| compound | symmetry | functional | calculated energy band gap [eV] |
|---|---|---|---|
| Rb2NaScBr6 | Fm-3m | hybrid DFT (HSE06) | 4.52 |
| SrPt4Ga2 | P42/mnm | DFT (r2SCAN) | 0.00 |
| C14H6BiClN2O4 | P-1 | r²SCAN+rVV10 | 2.47 |
| CsLiTiF6 | Pbcn | hybrid DFT (HSE06) | 7.14 |
| SrAu4Ga4 | P4_2/nmc | DFT (r2SCAN) | 0.00 |
| SrYIrO6 | P-31c | hybrid DFT (HSE06) | 0.45 |
| K4(H6TeO6)(P4O12)·2H2O | C2/c | DFT (r2SCAN) | 4.71 |
| CaB5O8(OH)·H2O | P2_1/c | hybrid DFT (HSE06) | 7.33 |